Relaxed structures from a DFT study of interstitial O near the interface of amorphous HfO2 on amorphous InGaZnO4

They can include metastable forms and reference structures, such as a clean host or a free molecule. Learned potentials proposed many of the starting structures, and made any amorphous part.

A periodic cell (Ga20Hf40In20O161Zn20, charge +2), relaxed in r2SCAN:
261
Lattice="11 0 0 0 11 0 0 0 26.3517" pbc="T T T"
O 7.859 1.025 0.092
O 6.056 8.399 0.121
In 1.72 9.317 0.235
O 4.387 5.715 0.441
O 5.183 0.095 0.471
Ga 0.88 4.353 0.718
O 3.436 8.268 0.672
In 9.524 2.186 0.889
O 10.379 5.607 0.89
Zn 5.215 2.042 0.99
O 0.204 7.974 1.125
Zn 6.979 7.514 1.609
O 7.609 9.789 1.564
O 7.179 5.434 1.698
In 4.827 9.574 1.82
In 1.879 1.057 1.905
In 9.705 9.578 1.856
O 0.751 10.306 1.859
Zn 7.246 0.613 2.046
O 0.759 2.862 1.993
O 1.85 5.385 1.988
O 3.657 2.167 2.197
Ga 9 5.522 2.236
In 3.643 6.612 2.22
O 6.635 2.433 2.336
O 8.778 7.473 2.297
Ga 0.658 6.788 2.479
O 9.23 0.864 2.648
O 9.224 3.674 2.645
O 5.361 7.766 2.795
O 3.21 10.463 2.849
Zn 2.942 3.786 2.9
Zn 6.201 4.216 2.926
O 1.988 7.845 3.141
O 5.866 10.901 3.39
O 4.509 4.887 3.47
O 10.452 5.952 3.64
Ga 1.623 9.634 3.587
Zn 4.23 0.959 3.713
In 0.1 3.863 3.795
Zn 8.165 2.459 3.863
O 10.316 9.306 3.929
O 1.216 0.631 4.102
O 7.658 6.008 4.523
In 9.115 7.621 4.524
In 10.182 0.385 4.6
O 1.989 4.014 4.593
In 5.783 7.208 4.77
Ga 6.833 10.401 4.852
O 6.762 3.291 5.01
O 3.671 6.834 4.959
O 7.284 8.673 4.997
O 8.161 0.696 5.248
O 10.173 2.654 5.191
O 3.735 1.754 5.389
O 2.06 9.453 5.456
In 3.652 4.814 5.552
Ga 7.262 4.828 5.879
In 2.013 0.652 6.094
Zn 5.422 2.18 6.059
Ga 2.989 8.018 6.139
O 5.964 0.09 6.349
O 5.643 5.619 6.329
O 9.906 7.539 6.485
O 10.941 10.765 6.507
O 4.746 8.469 6.748
Zn 0.377 8.825 6.752
Ga 10.61 3.072 6.936
Ga 7.718 0.985 7.101
O 0.063 4.781 7.426
O 8.333 4.908 7.381
O 1.806 7.457 7.417
Ga 4.864 10.144 7.49
O 0.974 1.942 7.61
O 3.288 4.521 7.579
Ga 9.756 6.113 7.586
O 6.439 2.265 7.704
O 3.146 10.783 7.725
O 9.172 2.186 7.773
Zn 5.556 6.958 7.75
Zn 1.734 5.62 8.059
O 8.425 10.619 8.121
In 10.374 0.418 8.453
O 7.203 7.253 8.728
O 0.58 9.569 8.834
In 7.787 3.497 8.911
O 5.731 10.399 9.086
Zn 1.962 2.313 9.18
Ga 2.353 10.034 9.239
Ga 4.187 4.536 9.266
O 4.526 6.448 9.3
O 10.236 6.681 9.341
In 7.544 9.178 9.29
Zn 5.474 1.43 9.416
O 3.881 2.676 9.549
O 3.617 8.912 9.938
O 6.089 4.474 10.002
Ga 10.912 8.328 10.034
O 2.389 5.426 10.078
O 7.169 1.96 10.245
O 2.099 0.471 10.324
O 10.078 0.965 10.441
Ga 3.135 7.162 10.498
O 8.969 4.033 10.602
In 6.344 6.568 10.579
O 9.276 9.03 10.564
Ga 9.631 5.732 10.82
O 1.231 2.809 10.931
Ga 4.903 9.877 11.009
O 1.39 7.915 11.08
O 6.417 8.723 11.161
In 8.272 0.642 11.344
O 5.05 0.7 11.284
Zn 0.604 0.468 11.583
In 3.347 1.822 11.571
Ga 1.72 4.443 11.594
Zn 6.739 3.262 11.688
O 8.212 6.51 11.748
O 0.028 5.229 11.892
O 4.523 6.741 11.916
O 3.5 3.916 12.051
In 10.017 3.137 12.274
In 8.828 8.527 12.576
O 0.102 9.818 12.567
O 4.085 9.478 12.666
O 7.955 2.139 12.871
Ga 4.432 5.178 12.899
Ga 1.077 8.272 12.983
O 8.043 10.483 12.992
O 6.158 4.47 13.079
O 10.835 1.491 13.182
O 2.645 0.989 13.327
Zn 5.21 8.135 13.264
O 2.051 6.645 13.449
O 10.427 7.398 13.401
Zn 7.875 5.47 13.539
O 1.247 3.872 13.551
O 9.503 4.445 13.922
O 6.753 7.139 13.914
Zn 10.337 10.729 14.034
Hf 0.266 5.634 14.128
Zn 3.275 10.307 14.178
O 7.444 8.268 14.263
Hf 1.452 2.108 14.477
Hf 7.431 0.959 14.614
O 4.265 5.48 14.719
O 1.839 8.827 14.718
O 5.658 2.247 15.063
O 4.672 8.242 15.189
Hf 2.984 7.096 15.287
Hf 5.692 4.213 15.404
O 8.967 10.857 15.388
O 0.678 0.288 15.525
O 7.419 5.108 15.515
O 8.429 2.318 15.731
O 6.087 10.833 15.717
O 2.897 2.598 15.848
O 1.659 5.598 15.839
O 0.092 2.772 15.92
O 10.206 5.966 15.874
O 3.357 10.7 16.066
Hf 9.213 4.22 16.182
Hf 4.535 1.239 16.524
Hf 10.001 1.138 16.591
Hf 5.819 9.019 16.697
Hf 1.293 9.707 16.734
O 7.494 8.021 16.941
O 2.378 7.84 17.125
O 10.78 8.234 17.125
O 5.451 4.304 17.336
Hf 0.575 6.382 17.436
Hf 1.777 3.345 17.481
O 10.882 4.317 17.652
O 5.048 7.383 17.827
O 10.486 10.586 17.833
O 8.296 4.653 17.915
O 5.855 1.465 18.034
Hf 6.729 6.119 18.189
Hf 9.035 8.752 18.152
O 9.336 1.99 18.303
O 3.481 2.288 18.264
O 2.253 10.249 18.35
O 5.12 9.895 18.472
O 1.036 1.955 18.636
O 2.105 5.141 18.551
O 7.975 10.413 18.559
Hf 3.546 8.491 18.998
Hf 5.222 3.209 19.151
O 8.098 7.203 19.221
Hf 9.816 3.794 19.31
O 10.576 6.118 19.312
Hf 6.307 0.231 19.734
Hf 9.66 0.428 19.654
Hf 2.555 0.839 19.679
O 5.819 5.307 19.719
O 1.665 7.769 19.684
O 9.977 8.917 19.982
O 6.841 2.503 20.164
O 4.559 1.258 20.364
Hf 1.383 5.766 20.37
O 8.605 4.792 20.526
O 0.505 0.167 20.613
O 4.269 7.589 20.64
O 2.997 9.917 20.607
O 0.418 4.029 20.711
O 9.673 2.216 20.773
O 4.166 3.816 20.785
O 8.099 0.167 20.926
Hf 9.259 6.699 20.919
Hf 0.8 9.118 21.034
O 2.265 1.99 21.378
O 5.977 9.909 21.431
Hf 4.669 5.71 21.59
Hf 7.54 3.53 21.739
O 0.163 7.023 21.75
Hf 0.376 2.237 21.873
O 7.899 7.823 21.87
O 2.547 5.927 21.985
Hf 4.179 9.217 22.244
Hf 4.12 2.322 22.311
O 6.509 5.188 22.296
Hf 7.893 9.777 22.399
O 2.076 8.683 22.603
O 10.049 9.557 22.579
O 4.022 0.214 22.835
O 6.158 2.411 22.881
O 8.959 5.635 22.857
O 5.085 7.369 23.09
O 4.144 4.278 23.203
O 8.697 2.898 23.28
Hf 1.526 6.956 23.45
O 0.598 0.813 23.457
O 0.398 3.398 23.519
Hf 7.246 6.714 23.555
O 8.495 0.114 24.035
O 7.239 8.754 24.121
O 3.256 2.117 24.293
Hf 9.687 4.417 24.357
Hf 10.39 10.42 24.378
O 3.958 9.258 24.51
O 6.104 0.302 24.571
Hf 7.289 1.992 24.582
O 0.087 6.024 24.604
O 2.951 6.33 24.708
Hf 4.105 0.236 24.862
O 5.878 5.825 24.89
O 0.595 8.633 24.89
Hf 1.192 2.067 25.004
Hf 3.996 4.34 25.164
O 8.477 6.327 25.263
Hf 4.572 7.417 25.313
O 8.242 3.579 25.65
O 5.571 3.065 25.723
Hf 7.254 10.015 25.779
O 10.774 0.82 25.929
O 10.75 3.356 25.927
Hf 10.144 7.272 25.873
O 9.282 9.252 25.93
O 2.264 3.686 26.015
O 2.369 0.383 26.113
Zn 6.856 4.829 26.249

A periodic cell (Ga20Hf40In20O161Zn20, charge +2), relaxed in r2SCAN:
261
Lattice="11 0 0 0 11 0 0 0 26.3517" pbc="T T T"
O 7.871 1.013 0.098
O 6.077 8.386 0.115
In 1.735 9.304 0.236
O 4.414 5.709 0.445
O 5.198 0.091 0.469
Ga 0.894 4.349 0.715
O 3.456 8.26 0.677
In 9.54 2.177 0.896
O 10.391 5.6 0.901
Zn 5.236 2.04 0.995
O 0.216 7.969 1.126
Zn 7.01 7.527 1.612
O 7.617 9.777 1.567
O 7.199 5.429 1.714
In 4.841 9.572 1.821
In 1.897 1.053 1.907
In 9.724 9.578 1.86
O 0.775 10.298 1.858
Zn 7.267 0.606 2.043
O 0.781 2.863 1.995
O 1.876 5.386 1.971
O 3.677 2.163 2.193
In 3.669 6.608 2.24
O 6.667 2.425 2.338
Ga 9.019 5.519 2.256
O 8.801 7.472 2.303
Ga 0.678 6.779 2.474
O 9.256 0.836 2.635
O 9.241 3.663 2.655
O 5.392 7.768 2.79
Zn 2.952 3.781 2.888
O 3.229 10.465 2.85
Zn 6.234 4.206 2.955
O 2.007 7.84 3.132
O 5.889 10.905 3.376
O 4.527 4.871 3.455
O 10.474 5.949 3.641
Ga 1.637 9.629 3.581
Zn 4.251 0.96 3.716
In 0.119 3.855 3.801
Zn 8.19 2.461 3.889
O 10.345 9.303 3.928
O 1.227 0.649 4.093
O 7.699 6.017 4.544
In 9.158 7.621 4.55
In 10.206 0.379 4.609
O 2.008 4.035 4.581
In 5.826 7.227 4.769
Ga 6.858 10.417 4.845
O 3.708 6.84 4.925
O 6.776 3.32 5.007
O 7.326 8.694 4.982
O 8.184 0.724 5.229
O 10.192 2.667 5.21
O 3.754 1.771 5.381
O 2.088 9.464 5.429
In 3.686 4.822 5.529
Ga 7.292 4.842 5.907
In 2.032 0.66 6.08
Zn 5.433 2.201 6.079
Ga 3.019 8.034 6.098
O 5.976 0.124 6.318
O 5.665 5.638 6.319
O 9.927 7.542 6.515
O 10.985 10.748 6.509
O 4.78 8.499 6.695
Zn 0.407 8.809 6.811
Ga 10.634 3.103 6.956
Ga 7.735 1.016 7.091
O 8.344 4.924 7.424
O 1.859 7.465 7.394
O 3.305 4.49 7.542
O 0.059 4.811 7.483
Ga 4.873 10.172 7.462
O 1.001 1.96 7.594
O 6.472 2.289 7.707
Ga 9.748 6.153 7.665
Zn 5.587 7.005 7.716
O 3.137 10.755 7.694
O 9.198 2.199 7.777
Zn 1.763 5.623 8.027
O 8.458 10.622 8.053
In 10.399 0.418 8.432
O 7.222 7.298 8.695
O 0.558 9.549 8.894
In 7.837 3.486 8.951
O 5.745 10.437 9.039
Zn 2.032 2.286 9.151
Ga 4.225 4.531 9.212
O 4.537 6.442 9.229
In 7.545 9.232 9.245
Ga 2.35 10.019 9.226
O 10.209 6.754 9.414
Zn 5.505 1.41 9.463
O 3.936 2.694 9.569
O 3.63 8.906 9.92
O 6.114 4.483 9.991
O 2.417 5.391 10.031
Ga 10.853 8.411 10.199
O 2.164 0.497 10.263
O 7.173 1.986 10.293
O 10.107 0.947 10.402
Ga 3.165 7.134 10.445
In 6.339 6.56 10.531
O 9.026 4.011 10.674
O 9.2 9.139 10.688
O 1.298 2.779 10.929
Ga 9.64 5.737 10.869
O 1.432 7.857 11.056
O 6.385 8.743 11.069
Ga 4.831 9.849 11.08
O 5.013 0.653 11.309
In 8.35 0.702 11.382
Zn 0.666 0.615 11.537
Ga 1.692 4.451 11.535
In 3.373 1.864 11.586
Zn 6.83 3.374 11.712
O 8.174 6.498 11.68
O 4.521 6.72 11.857
O 0.076 5.321 11.95
O 3.408 3.939 12.174
In 9.943 3.202 12.509
In 8.126 8.589 12.495
O 0.49 9.906 12.502
O 3.959 9.327 12.693
O 7.998 2.222 12.895
Ga 4.438 5.208 12.898
Ga 1.382 8.341 12.918
O 7.634 10.601 12.943
O 6.167 4.518 13.131
O 10.764 1.411 13.19
O 2.692 1.007 13.344
O 10.568 7.497 13.314
Zn 5.23 8.101 13.389
O 2.083 6.633 13.497
O 1.059 3.783 13.604
Zn 7.755 5.8 13.71
O 6.946 7.55 13.825
O 9.408 4.637 13.976
O 9.727 8.434 13.995
Zn 10.388 10.461 13.962
Hf 0.338 5.606 14.195
Zn 3.305 10.314 14.199
Hf 1.411 2 14.499
Hf 7.363 0.969 14.573
O 4.293 5.518 14.735
O 1.865 8.793 14.781
O 5.615 2.249 15.04
O 8.958 10.891 15.233
O 4.659 8.262 15.289
Hf 5.699 4.222 15.392
Hf 3.013 7.09 15.361
O 0.638 0.232 15.497
O 8.385 2.356 15.72
O 7.367 5.203 15.664
O 6.072 10.83 15.734
O 2.84 2.578 15.852
O 0.054 2.728 15.942
O 1.693 5.551 15.874
O 10.249 5.989 15.897
O 3.33 10.729 16.078
Hf 9.186 4.24 16.189
Hf 9.938 1.115 16.527
Hf 4.515 1.259 16.522
Hf 5.839 9.029 16.76
Hf 1.276 9.691 16.75
O 7.503 8.019 16.93
O 2.374 7.81 17.18
O 10.795 8.216 17.171
O 5.397 4.25 17.324
Hf 1.76 3.331 17.489
Hf 0.592 6.37 17.478
O 10.877 4.311 17.648
O 10.463 10.578 17.79
O 5.056 7.373 17.851
O 5.842 1.446 18.041
O 8.309 4.606 17.956
Hf 6.748 6.088 18.134
Hf 9.029 8.72 18.153
O 9.33 1.955 18.283
O 3.469 2.261 18.263
O 2.236 10.234 18.366
O 5.112 9.881 18.523
O 7.956 10.384 18.544
O 2.107 5.114 18.579
O 1.028 1.976 18.698
Hf 3.542 8.474 19.023
Hf 5.216 3.197 19.149
O 8.109 7.156 19.207
Hf 9.824 3.751 19.305
O 10.588 6.1 19.329
Hf 9.67 0.402 19.628
Hf 6.31 0.224 19.746
Hf 2.552 0.825 19.688
O 5.835 5.278 19.688
O 1.669 7.745 19.715
O 9.976 8.917 19.982
O 6.837 2.479 20.166
O 4.555 1.247 20.375
Hf 1.386 5.736 20.398
O 8.634 4.754 20.548
O 0.509 0.147 20.614
O 3 9.901 20.622
O 0.413 4.01 20.738
O 4.283 7.575 20.658
O 9.677 2.18 20.762
O 4.161 3.809 20.784
O 8.111 0.143 20.913
Hf 9.26 6.666 20.92
Hf 0.795 9.101 21.047
O 2.268 1.972 21.395
O 5.985 9.904 21.45
Hf 4.682 5.694 21.579
Hf 7.539 3.508 21.734
O 0.161 7.002 21.766
Hf 0.373 2.212 21.871
O 7.903 7.807 21.864
O 2.56 5.916 22.001
Hf 4.121 2.31 22.312
O 6.519 5.179 22.287
Hf 4.184 9.205 22.254
Hf 7.91 9.762 22.392
O 2.081 8.668 22.616
O 10.064 9.54 22.585
O 4.029 0.205 22.841
O 6.16 2.397 22.887
O 8.964 5.634 22.875
O 5.098 7.356 23.104
O 4.158 4.267 23.202
O 8.701 2.884 23.275
O 0.609 0.795 23.463
O 0.397 3.376 23.523
Hf 1.531 6.943 23.46
Hf 7.255 6.707 23.556
O 8.506 0.102 24.036
O 7.261 8.743 24.119
O 3.268 2.109 24.297
Hf 9.696 4.4 24.355
Hf 10.402 10.407 24.384
O 3.967 9.249 24.517
O 6.116 0.29 24.573
Hf 7.294 1.986 24.583
O 0.093 6.008 24.616
O 2.959 6.317 24.72
Hf 4.115 0.228 24.868
O 5.881 5.803 24.89
O 0.602 8.619 24.896
Hf 1.2 2.056 25.005
Hf 4.011 4.325 25.16
O 8.472 6.324 25.282
Hf 4.58 7.407 25.317
O 8.25 3.571 25.649
O 5.585 3.053 25.723
Hf 7.269 10.004 25.773
O 10.783 0.811 25.933
O 10.759 3.348 25.933
Hf 10.149 7.258 25.883
O 9.293 9.246 25.939
O 2.275 3.677 26.011
O 2.381 0.373 26.114
Zn 6.879 4.838 26.26

A periodic cell (Ga20Hf40In20O161Zn20), relaxed in r2SCAN:
261
Lattice="11 0 0 0 11 0 0 0 26.3517" pbc="T T T"
O 7.862 1.046 0.057
O 6.049 8.401 0.111
In 1.723 9.316 0.237
O 4.384 5.71 0.446
O 5.175 0.089 0.464
Ga 0.874 4.344 0.719
O 3.436 8.269 0.677
In 9.519 2.171 0.883
O 10.382 5.606 0.906
Zn 5.234 2.027 0.995
O 0.208 7.972 1.122
O 7.625 9.781 1.536
Zn 6.981 7.513 1.603
O 7.182 5.436 1.699
In 4.839 9.571 1.821
O 0.743 10.303 1.849
In 1.883 1.049 1.905
In 9.695 9.574 1.859
O 0.76 2.852 1.989
O 1.846 5.371 1.99
Zn 7.265 0.603 2.064
O 3.66 2.159 2.196
In 3.641 6.604 2.216
Ga 8.993 5.521 2.251
O 8.789 7.467 2.311
O 6.624 2.43 2.353
Ga 0.65 6.773 2.471
O 9.257 0.867 2.641
O 9.225 3.67 2.648
O 5.362 7.756 2.793
O 3.201 10.451 2.835
Zn 2.945 3.777 2.898
Zn 6.186 4.216 2.896
O 1.982 7.831 3.133
O 5.846 10.868 3.395
O 4.505 4.881 3.467
Ga 1.61 9.621 3.574
Zn 4.231 0.946 3.713
O 10.462 5.941 3.652
Zn 8.14 2.46 3.843
In 0.104 3.854 3.792
O 10.335 9.307 3.927
O 1.226 0.632 4.091
O 7.673 6.002 4.537
In 9.13 7.618 4.524
In 10.194 0.395 4.591
O 1.993 4.003 4.591
In 5.794 7.199 4.764
Ga 6.839 10.394 4.839
O 3.675 6.82 4.947
O 6.775 3.283 5.032
O 7.299 8.668 4.989
O 8.171 0.695 5.221
O 10.2 2.648 5.2
O 3.744 1.745 5.392
O 2.06 9.44 5.434
In 3.655 4.805 5.552
Ga 7.272 4.821 5.894
In 2.023 0.633 6.081
Zn 5.435 2.171 6.069
Ga 2.997 8.015 6.118
O 5.973 0.103 6.322
O 5.645 5.611 6.322
O 9.924 7.533 6.48
O 10.96 10.76 6.493
O 4.761 8.475 6.7
Zn 0.392 8.817 6.769
Ga 10.645 3.071 6.941
Ga 7.747 0.991 7.078
O 0.081 4.783 7.431
O 8.346 4.905 7.397
O 1.83 7.446 7.404
Ga 4.876 10.148 7.46
O 1.009 1.934 7.597
O 3.285 4.487 7.575
Ga 9.768 6.113 7.592
O 6.481 2.259 7.701
Zn 5.556 6.974 7.728
O 3.139 10.727 7.696
O 9.203 2.183 7.766
Zn 1.754 5.619 8.085
O 8.463 10.607 8.061
In 10.402 0.407 8.442
O 7.2 7.285 8.681
O 0.587 9.546 8.826
In 7.816 3.472 8.928
O 5.752 10.412 9.03
Zn 2.081 2.246 9.124
Ga 4.227 4.522 9.246
O 4.513 6.429 9.249
Ga 2.374 9.983 9.241
O 10.255 6.688 9.338
In 7.566 9.205 9.259
Zn 5.532 1.383 9.428
O 3.971 2.66 9.52
O 6.113 4.481 9.992
O 3.657 8.893 9.96
O 2.383 5.411 10.087
Ga 10.892 8.351 10.074
O 2.182 0.45 10.279
O 7.188 1.969 10.291
O 10.088 0.949 10.406
In 6.34 6.601 10.548
Ga 3.152 7.144 10.521
O 9.004 3.984 10.615
O 9.273 9.06 10.609
Ga 9.622 5.709 10.789
O 1.39 2.721 10.909
O 1.401 7.939 11.064
O 6.489 8.789 11.09
Ga 4.91 9.837 11.085
O 5.095 0.657 11.302
In 8.313 0.645 11.373
Zn 0.659 0.681 11.539
In 3.425 1.821 11.554
Ga 1.729 4.376 11.578
O 8.179 6.456 11.621
Zn 6.747 3.353 11.698
O 0.015 5.186 11.883
O 4.547 6.763 11.853
O 3.546 3.92 12.049
In 9.793 3.267 12.505
In 8.577 8.446 12.561
O 0.312 10.025 12.567
Ga 4.478 5.232 12.841
O 4.178 9.407 12.75
O 7.93 2.179 12.904
Ga 1.062 8.393 12.951
O 6.182 4.531 13.139
O 8.142 10.52 13.059
O 10.818 1.639 13.206
O 2.71 1.03 13.335
O 10.418 7.489 13.291
O 2.031 6.742 13.422
Zn 5.479 8.248 13.446
O 1.289 3.949 13.546
Zn 7.695 5.822 13.819
O 7.18 7.652 13.834
Zn 10.281 10.79 13.945
O 9.408 4.707 14.02
Hf 0.323 5.724 14.006
Zn 3.286 10.32 14.16
Hf 1.501 2.154 14.454
O 4.189 5.539 14.647
Hf 7.464 1.038 14.674
O 1.826 8.875 14.746
O 5.678 2.248 15.072
Hf 2.973 7.153 15.263
O 4.685 8.217 15.287
Hf 5.487 4.205 15.426
O 9.029 10.986 15.418
O 0.726 0.368 15.514
O 8.499 2.47 15.722
O 7.14 5.148 15.712
O 6.136 10.856 15.742
O 2.975 2.685 15.82
O 0.229 2.854 15.934
O 1.693 5.645 15.894
O 10.489 6.173 15.873
O 9.111 6.545 16.05
O 3.41 10.711 16.069
Hf 9.117 4.443 16.216
Hf 4.537 1.272 16.537
Hf 10.072 1.271 16.591
Hf 1.279 9.776 16.718
Hf 5.743 9.094 16.762
O 7.395 8.13 16.968
O 2.422 7.89 17.142
O 10.848 8.298 17.214
Hf 1.763 3.411 17.446
O 5.226 4.256 17.356
O 10.845 4.422 17.629
Hf 0.758 6.511 17.599
O 10.476 10.656 17.803
O 5.023 7.41 17.918
O 8.226 4.583 18
O 5.846 1.477 18.052
Hf 6.693 6.124 18.135
Hf 9.005 8.731 18.108
O 9.302 1.999 18.31
O 3.435 2.257 18.255
O 2.229 10.285 18.35
O 5.068 9.94 18.546
O 0.99 2.036 18.619
O 2.122 5.143 18.62
O 7.958 10.397 18.595
Hf 3.531 8.507 19.026
Hf 5.173 3.211 19.166
O 8.097 7.167 19.174
Hf 9.811 3.802 19.29
O 10.59 6.117 19.355
Hf 9.626 0.429 19.621
O 1.63 7.727 19.636
Hf 2.521 0.86 19.669
O 5.807 5.296 19.694
Hf 6.292 0.255 19.765
O 9.958 8.898 19.962
O 6.807 2.496 20.174
O 4.523 1.277 20.374
Hf 1.368 5.73 20.456
O 0.475 0.172 20.594
O 8.631 4.784 20.559
O 2.951 9.921 20.614
O 0.406 4.016 20.746
O 4.236 7.599 20.673
O 9.653 2.215 20.762
O 4.12 3.837 20.797
O 8.085 0.18 20.943
Hf 9.245 6.704 20.906
Hf 0.762 9.122 21.026
O 2.235 1.992 21.384
O 5.959 9.923 21.451
Hf 4.668 5.718 21.596
Hf 7.527 3.524 21.727
O 0.157 7.018 21.768
Hf 0.341 2.215 21.875
O 7.876 7.828 21.85
O 2.548 5.945 22.033
Hf 4.097 2.33 22.322
O 6.508 5.197 22.279
Hf 4.152 9.221 22.256
Hf 7.876 9.776 22.393
O 2.05 8.697 22.597
O 10.065 9.546 22.559
O 4.006 0.219 22.838
O 6.136 2.414 22.875
O 8.956 5.663 22.88
O 5.077 7.384 23.097
O 4.144 4.285 23.22
O 8.688 2.897 23.268
O 0.596 0.803 23.453
O 0.379 3.384 23.522
Hf 1.514 6.985 23.485
Hf 7.241 6.719 23.559
O 8.502 0.107 24.013
O 7.252 8.752 24.122
O 3.241 2.111 24.293
Hf 9.677 4.417 24.349
Hf 10.383 10.412 24.369
O 3.937 9.26 24.512
O 6.106 0.294 24.559
Hf 7.28 1.995 24.581
O 0.082 6.017 24.617
O 2.938 6.345 24.726
Hf 4.108 0.237 24.866
O 5.881 5.829 24.884
O 0.601 8.621 24.888
Hf 1.185 2.062 25.001
Hf 4 4.348 25.185
O 8.466 6.338 25.287
Hf 4.575 7.416 25.32
O 8.232 3.594 25.629
O 5.56 3.051 25.719
Hf 7.261 10.021 25.789
O 10.774 0.81 25.915
O 10.738 3.351 25.93
Hf 10.137 7.267 25.882
O 9.292 9.249 25.91
O 2.256 3.685 26.01
O 2.366 0.383 26.113
Zn 6.871 4.854 26.243
